Formula & System & Method & Remark & Result \\
\hline
TiO2 in the rutile structure with Ti partially replaced by Y and V (1 and 1, respectively, in 8 formula units) & most stable of the configurations tested, unstressed, monoclinic Cm, axes as in ideal rutile with a ≤ b & r2SCAN+rVV10 & this method missed its lab check; functionals give different forms of the rutile cell; the cell is polar, so this may be a frozen ferroelectric's response; undoped rutile TiO2 comes out much too soft & soft-mode frequency ω_s in the a direction 188 cm⁻¹; soft-mode frequency along the b axis 188 cm⁻¹; frequency of the soft mode polarized along c 76 cm⁻¹; soft-mode fraction of the ionic dielectric tensor component ε_ion,aa 0.62; relative weight of the soft mode in the phonon part of the permittivity (E ∥ b) 0.62; soft-mode fraction of the ionic dielectric tensor component ε_ion,cc 0.41 \\
isolated neutral Au–Hg diatomic system & lowest-lying state found, measured from the free-atom dissociation limit & scalar-relativistic Hartree-Fock & not checked against measurements & interatomic potential at 1.6 Å 31.72 eV; interatomic potential at 1.8 Å 13.31 eV; interatomic potential at 2 Å 5.283 eV; interatomic potential at 2.2 Å 1.900 eV; interatomic potential at 2.4 Å 0.563 eV; interatomic potential at 2.6 Å 0.098 eV \\